DFT results

Within r²SCAN, Y3CS2 in Immm is found to have a CIELAB lightness L* of 56, a colour parameter a* of -5, a colour coordinate b* of -2 and a C* value in CIELAB color space of 5.

Within r²SCAN, orthorhombic NiAu3Zn in Cmcm is found to have a CIELAB lightness L* of 82, a colour parameter a* of -3, a colour coordinate b* of 1 and a C* value in CIELAB color space of 3.

hexagonal Mg4RuIrSi2 in P-6m2 was studied in r²SCAN, where its CIELAB lightness L* equals 76, its colour parameter a* equals -2, its colour coordinate b* equals -2 and its C* value in CIELAB color space equals 3.

Within r²SCAN, tetragonal MgSc4S5 in I4/m is found to have a CIELAB lightness L* of 78, a colour parameter a* of -1, a colour coordinate b* of 72 and a C* value in CIELAB color space of 72.